{"compound": "a-InGaZnO4 (cooling rate 270 K/ps)", "system": "O atom (bonded to 1 Ga and 3 Zn at 1.92 to 2.06 Å), defect-free, melt-quenched sample 1", "method": "r2SCAN with semicore states", "remark": "such values missed their lab check; a learned potential made the glass", "C_Q (e²qQ/h) of ¹⁷O [MHz]": -3.20}